DFT results

theta-aluminium oxide, vacancy on the aluminum sublattice (VAl), most stable configuration of each charge state by DFT-HSE06 (remark: the supercell may bias an open shell's anisotropy; not checked against measurements) => P_min (q = -1, E_F at VBM), lowest principal value of the elastic dipole tensor P_ij (P > 0 for expansion) -12.7 eV, P_2 (principal elastic dipole components ordered P_1 ≤ P_2 ≤ P_3, positive = expansive), q = -1, E_F = E_VBM -3.7 eV, most positive principal value of the elastic dipole tensor for charge state -1, Fermi level pinned at the VBM (positive for an expansive defect) 7.8 eV
zinc-blende carborundum, hydrogen–boron complex (H_i–B_Si), most stable configuration of each charge state by DFT-HSE06 (remark: not checked against measurements) => algebraically smallest eigenvalue of P_ij, the elastic dipole tensor, in the 0 charge state (positive if the crystal expands) -8.2 eV, middle principal value of the elastic dipole tensor P_ij at q = 0 (positive = expands the crystal) -8.2 eV, largest eigenvalue of the defect force-dipole tensor at charge 0 (positive when the defect expands the lattice) 10.4 eV
aluminium nitride, interstitial carbon (C_i), at the lowest point of the migration energy curve by DFT-PBEsol (remark: a rival form or path lies close; not checked against measurements) => P_min (q = +2, E_F at VBM), lowest principal value of the elastic dipole tensor P_ij (P > 0 for expansion) 7.7 eV, P_2 (principal elastic dipole components ordered P_1 ≤ P_2 ≤ P_3, positive = expansive), q = +2, E_F = E_VBM 7.7 eV, most positive principal value of the elastic dipole tensor for charge state +2, Fermi level pinned at the VBM (positive for an expansive defect) 29.5 eV
gallium(III) nitride, nitrogen–boron complex (N_i–B_Ga), most stable configuration of each charge state by DFT-HSE06 (remark: not checked against measurements) => P_min (q = -1, E_F at VBM), lowest principal value of the elastic dipole tensor P_ij (P > 0 for expansion) -8.6 eV, P_2 (principal elastic dipole components ordered P_1 ≤ P_2 ≤ P_3, positive = expansive), q = -1, E_F = E_VBM -8.3 eV, most positive principal value of the elastic dipole tensor for charge state -1, Fermi level pinned at the VBM (positive for an expansive defect) 12.6 eV
MnP-type nickel monosilicide, iridium atom occupying a nickel lattice site (IrNi) by DFT-r2SCAN (remark: not checked against measurements) => P_min, lowest principal value of the elastic dipole tensor P_ij (P > 0 for expansion) 5.8 eV, intermediate eigenvalue of the elastic dipole tensor (positive for lattice expansion) 6.5 eV, elastic dipole tensor, max. principal value (> 0 for expansion) 7.7 eV
β-gallia, titanium–carbon complex (TiGa–CO), most stable configuration of each charge state by DD-r2SCAN (remark: not checked against measurements) => P_min (q = -1, E_F at VBM), lowest principal value of the elastic dipole tensor P_ij (P > 0 for expansion) 10.1 eV, P_2 (principal elastic dipole components ordered P_1 ≤ P_2 ≤ P_3, positive = expansive), q = -1, E_F = E_VBM 12.0 eV, most positive principal value of the elastic dipole tensor for charge state -1, Fermi level pinned at the VBM (positive for an expansive defect) 13.0 eV
polar orthorhombic hafnium dioxide (Pca2_1), oxygen divacancy (VO–VO), most stable configuration of each charge state by DFT-HSE06 (remark: not checked against measurements) => algebraically smallest eigenvalue of P_ij, the elastic dipole tensor, in the 0 charge state (positive if the crystal expands) -9.4 eV, middle principal value of the elastic dipole tensor P_ij at q = 0 (positive = expands the crystal) -4.4 eV, largest eigenvalue of the defect force-dipole tensor at charge 0 (positive when the defect expands the lattice) -3.2 eV
beta-Si3N4 (P63/m), Mg on Si's site next to O on N's site, in its lowest form at each charge by DFT-r2SCAN (remark: the supercell may bias an open shell's anisotropy; not checked against measurements) => algebraically smallest eigenvalue of P_ij, the elastic dipole tensor, in the 0 charge state (positive if the crystal expands) 10.0 eV, middle principal value of the elastic dipole tensor P_ij at q = 0 (positive = expands the crystal) 12.2 eV, largest eigenvalue of the defect force-dipole tensor at charge 0 (positive when the defect expands the lattice) 14.7 eV